First-principles data

Task: estimate the PET-MAD-S 1.6 (machine-learned potential) result for AlCdIr4B4 (C2/m, no. 12).
Answer: shear modulus (Hill average) 74.70 GPa and Young's modulus (Hill average) 198.2 GPa

Task: estimate the rSCAN result for Fe3LaSi2 (P6/mmm, no. 191) ((0001) biaxial strain, ε = +1.2%).
Answer: magnetic moment 0.00 μB/atom